SrY2Te4 (Pnma)
functional: DFT-HSE06
computed direct band gap: 1.45 eV
computed electronic band gap Eg with SOC included: 1.24 eV

monoclinic Co2O5Sb2 (C2/c, no. 15)
functional: r2SCAN+U+rVV10
computed direct band gap: 1.71 eV

rhombohedral CMgN4SrZr3 (R3m, no. 160)
functional: DFT-HSE06
computed direct band gap: 0.99 eV

rhombohedral BeClCuS (R3m, no. 160)
functional: DFT-HSE06
computed direct band gap: 4.15 eV

Ca3MoO5 (P21)
functional: DFT-r2SCAN
computed direct band gap: 0.74 eV

monoclinic Be4HgSe5 (P21, no. 4)
functional: r2SCAN+rVV10
computed direct band gap: 2.82 eV

BaTi(BO3)2 (P63/m)
functional: DFT-HSE06
computed direct band gap: 4.18 eV

K3Tc2O4F3 (I4/mmm)
functional: DFT-HSE06
computed direct band gap: 2.14 eV

tetragonal Hf3O8Pb (P-42m, no. 111)
functional: DFT-HSE06
computed direct band gap: 3.37 eV
computed electronic band gap Eg with SOC included: 3.39 eV

LaCo2AlO5 (P-1)
functional: DFT-HSE06
computed direct band gap: 3.62 eV
mass per unit volume: 6.39 g cm⁻³

triclinic Al3Ga4H4K8MnO20 (P1, no. 1)
functional: DFT-HSE06
computed direct band gap: 1.67 eV
computed electronic band gap Eg with SOC included: 1.58 eV

monoclinic Cd4CoMo12O48Zn7 (C2, no. 5)
functional: DFT-HSE06
computed direct band gap: 4.35 eV
mass per unit volume: 1.78 g cm⁻³
ΔE vs. competing phases: 11 meV atom⁻¹